Simulation summary

According to HSE06, MgTl₂CdF₆ (No. 123) (at 3 GPa) has an average electron effective mass of 0.46 mₑ.
At the HSE06 level, HgZn2S2Se (P3m1) shows a calculated min. direct gap of 1.053 eV.
According to r2SCAN, Mg4IrPtIn2 (P-6m2) has an average volume per atom of 19.4 Å³/atom.
According to r2SCAN+SOC, Ti₂Nb₂WRu₃ (No. 99) has a formation energy per atom of -0.43 eV/atom.
At the PET-MAD-S 1.6 (machine-learned potential) level, rutile stannic oxide (No. 136) (+1.6% uniaxial strain along [110], other dimensions held) shows an elastic strain energy of 3.730 meV/atom and a uniaxial stress (tension positive) of 6.056 GPa.
At the PBEsol level, Zr5Se4 (I4/m) (+2% uniaxial strain along [110]) shows an average volume per atom of 21.6 Å³/atom.
According to HSE06, Sr₂Co₂In (No. 71) (spins ferromagnetic) has a formation energy per atom of -0.05 eV/atom.
At the rev-vdW-DF2 level, Hf3Ti2Se9Te (P3m1) (at 4.5 GPa) shows a lattice parameter a of 3.593 angstrom, a unit cell dimension c of 29.25 angstrom, a crystallographic density Dx of 7.460 g/cm^3, an average nearest-neighbor distance of 2.610 angstrom, a shortest Ti nearest-neighbour distance of 2.519 angstrom and a longest Ti bond length in the first coordination shell of 2.757 angstrom.
According to rev-vdW-DF2, MnPdSeS₃ (No. 8) (+0.8% uniaxial strain along [010]) has a calculated band gap of 0.00 eV.
At the PBEsol level, Ge₄SO₇ (No. 146) shows an onset energy of strong light absorption (abs. coeff. 10/μm) of 2.091 eV, a reflectivity R(λ = 589 nm) of 24.81 %, a real part of the complex refractive index at 589 nm of 2.895, an imaginary part of the refractive index at 589 nm of 0.478, a real part of the complex refractive index at 193 nm of 2.412 and an imaginary part of the refractive index at 193 nm of 1.194.
At the mBEEF level, ZrMnGe (No. 189) (on the lattice of TaMnGe) shows a magnetization M of 0.82 μB/atom.
According to TASK, CaMnSb₂ (No. 129) (+1.5% biaxial strain in the (001) plane) has a maximum atom-resolved spin moment of 4.324 Bohr magnetons.